Computed values

We ran rev-vdW-DF2 on the (110) surface of PtSr2H6 (Cmce) (thickness t = 7.7 Å) (remark: doubtful: it includes the strain energy of another functional's geometry) and found that its surface energy σ is 0.8 J/m².
We ran DFT-r2SCAN on the (001) surface of Au2VNb2 (I4/mmm) (thickness t = 15.2 Å) and found that its surface energy σ is 1.5 J/m².